At the GGA-PBEsol level, Re1 S3 Te1 W1 (P3m1) shows a total magnetic moment per atom of 0.02 Bohr magnetons per atom.